Computed values

Task: estimate the DFT-HSE06 result for monoclinic InGa5P2As4 in Pm, monoclinic ((001) in-plane biaxial strain of +1.2%).
Answer: lattice parameter a 7.045 angstrom, b lattice parameter 4.060 angstrom, c 9.795 angstrom, density 4.890 g cm⁻³, average nearest-neighbor distance 2.439 angstrom and min. P–1NN distance 2.380 angstrom

Q: What does r2SCAN+rVV10 give for tetragonal CS2 in P42/mnm, tetragonal (at 1.5 GPa)?
A: The lattice parameter a is 4.927 angstrom, the c is 5.611 angstrom, the density is 1.856 g cm⁻³, the average nearest-neighbor distance is 1.549 angstrom, the min. C–1NN distance is 1.549 angstrom and the longest center-to-vertex distance in the C coordination polyhedron is 1.549 angstrom.
Experiment gives CS2 (phase not stated) at ambient pressure a density of 1.5539 g/cm³ (157.5 K).